{"formula": "Sc6WO12", "sg": "R-3", "case": "at 3 GPa", "xc": "optB88-vdW", "calculated smallest direct gap [eV]": 3.295}
{"formula": "Ni4PtAl3", "sg": "No. 123", "xc": "HSE12", "calculated electronic band gap [eV]": 0.0}
{"formula": "Cs2Sr2PAs", "sg": "P4mm", "case": "-1.5% biaxial strain in the (001) plane", "xc": "HSE06", "strain component in the direction normal to (001) [%]": 1.216}
{"formula": "K2UBr6", "sg": "Fm-3m", "xc": "PET-OMat-S (machine-learned potential)", "lowest optical-branch frequency at the BZ center (negative for an imaginary mode) [cm-1]": -33.45}
{"formula": "LaIn2BiSe4", "sg": "No. 10", "case": "+1.2% biaxial strain in the (010) plane", "xc": "MACE-MPA-0 (machine-learned potential)", "volume per atom [Å3/atom]": 32}
{"formula": "La2Te2HF", "sg": "No. 187", "xc": "PET-MAD-S 1.6+D3(BJ) (machine-learned potential)", "remark": "without LO-TO splitting", "highest optical phonon frequency at Γ [cm-1]": 788}
{"formula": "Nb6PdGa", "sg": "No. 200", "xc": "PET-OMat-S (machine-learned potential)", "formation enthalpy [eV atom⁻¹]": -0.2}
{"formula": "Co2PdNi6", "sg": "C2/m", "xc": "MS-B86bl", "magnetic moment per atom [Bohr magnetons per atom]": 0.9}